DFT results

Q: What does r2SCAN+rVV10 give for an unsupported 16-cation-layer Hf0.5Zr0.5O2 (-101) slab cleaved from the monoclinic P21/c phase (clean surfaces, Hf and Zr occupying alternate lattice planes) (remark: the same calculation in HSE06 missed its lab check; the k-mesh can miss a band edge)?
A: The bulk-referenced ionization potential (average of the two surfaces) is 6.88 eV.

Task: estimate the one-shot HSE06 on r2SCAN+rVV10 orbitals and geometries result for a free-standing (110) film of 2 cation layers cut from non-polar orthorhombic (Pbcn) HfO2 (indexed on a 4.9 × 5.7 × 5.2 Å cell, bare) (remark: this method missed its lab check; the k-mesh can miss a band edge).
Answer: bulk-referenced ionization potential (average of the two surfaces) 7.87 eV

Task: estimate the HSE06 on r2SCAN+rVV10 geometries result for a substrate-free ZrO2 film 6 cation layers thick, cut parallel to the (100) plane of the non-polar Pbcn crystal (hkl for a 5.0 × 5.6 × 5.2 Å cell, ε_biax = +1.5%, bare) (remark: not checked against measurements; the Pbcn crystal isn't quite a minimum; the k-mesh can miss a band edge).
Answer: ionisation potential averaged over the two faces 8.32 eV, mean electron affinity of the two faces 2.66 eV and calculated E_gap (counting any surface states) 5.66 eV